DFT results

## γ-indium monoselenide, two-dimensional structure, 3-layer-thick film
optB88-vdW results
calculated smallest valence-to-conduction band gap at the same k-point: 0.837 eV
experimental value: bulk InSe (rhombohedral, R3m): smallest direct gap = 1.35 eV

## SiGeC2 [P4/mmm]
RPBE results
DOS within ~0.4 eV of EF: 0.271 states/eV per atom

## BaSrHf2O6 [Fm-3m]
MACE-MPA-0 (machine-learned potential) results
Debye temperature derived from elastic moduli: 483.2 K

## Sr2H3I (11-20) [P-3m1], thickness t = 10.6 Å
PBE results
ionization potential: 3.65 eV